DFT results

formula  symmetry  theory  elastic stiffness coefficient c13 [GPa]  elastic stiffness coefficient c33 [GPa]  elastic stiffness coefficient c44 [GPa]  ν (Hill average)  polycrystalline longitudinal sound velocity [km s⁻¹]  S-wave velocity of the polycrystalline material [km s⁻¹]
TaAgZnIn  P4mm  HSE06  91.94  143.8  63.55  0.313  4.099  2.139